amorphous ZrO2, one Ne atom, at one cell's bottleneck, in a ring of 4 Zr and 4 O atoms, centred 0.75 Å from the nearest atom of the undisturbed glass, closest contact Ne to O 2.28 Å by PBE0-D3(BJ) on r2SCAN+rVV10 geometries (remark: not checked against measurements; a learned potential made the glass; bonds of the glass change) → barrier to permeation (highest point of the easiest path through the glass, relative to the free gas) 3.03 eV, barrier to diffusion (highest point of the easiest path through the glass, relative to the lowest site) 2.54 eV
rhombohedral LaAlO3, aluminum–oxygen divacancy, charge-state-specific ground-state geometry by HSE06 (remark: rough, as the host's stress is far from linear; not checked against measurements) → lowest principal value of the elastic dipole (positive if it expands the crystal) (charge -1, Fermi level at the valence band top) 1.1 eV, middle principal value of the elastic dipole (positive if it expands the crystal) (charge -1, Fermi level at the valence band top) 5.4 eV, highest principal value of the elastic dipole (positive if it expands the crystal) (charge -1, Fermi level at the valence band top) 8.7 eV
borophosphosilicate glass with three B and two P to 14 Si (modelled as Si28B6P4O75), one He atom, at one cell's bottleneck, in a ring of 5 Si, 1 B, 1 P and 7 O atoms, centred 2.16 Å from the nearest atom of the undisturbed glass, closest contact He to O 2.31 Å, at the transition state by r2SCAN+rVV10 (remark: the glass is a bond-switching model) → harmonic wavenumber of the guest with the glass held still (highest mode) 420 cm-1, harmonic wavenumber of the guest with the glass held still (2nd highest mode) 230 cm-1
B3-type Al0.83Sc0.17N with Lu at 4.17% cation-site occupancy, zero stress, one Al38Sc8Lu2N48 special quasirandom structure (SQS) by PBEsol (remark: not checked against measurements) → lattice constant a 4.484 Å
the gas-phase oxidative addition RhCl(PF3) + SiH4 → RhH(SiH3)Cl(PF3) by r2SCAN-D4 on a saddle from the learned potential OrbMol-v2 (remark: not checked against measurements; DFT didn't confirm this saddle) → transition-state electronic energy relative to the separated reactants (singlet path, step 2 of 2) -92.7 kJ/mol
decomposition of adsorbed CH3C(O)2CHC(C)O to adsorbed CH3C(CH)(O)O and adsorbed CCO on the Ru(10-11) surface by harmonic transition-state theory on RPBE//rev-vdW-DF2 → log10 of the forward rate constant in s⁻¹ (200 °C) 4.4, log10 of the forward rate constant in s⁻¹ (300 °C) 6.1, log10 of the forward rate constant in s⁻¹ (400 °C) 7.4, log10 of the backward rate constant in s⁻¹ (300 °C, per site at unit coverages) 0.1
clean C54-TiSi2(001), reaction MoCl5 → MoCl4* + Cl* at a full inhibitor layer of acetic acid (bound by AcOH → C2H3O2* + H*; 3.2 per nm²), A = 1.57 nm² per cell by rev-vdW-DF2//r2SCAN+rVV10 (remark: not checked against measurements; other bonds change too; the slab has a lower form) → reaction energy (from the separated reactants to the adsorbed products) -3.01 eV
gas-phase reaction e + O3 → O2 + O⁺ + 2e, parent molecule: ozone by r2SCAN-D4//ωB97X-D3(BJ) (remark: the double hybrid and the other functionals disagree) → thermochemical threshold energy at 0 K 14.58 eV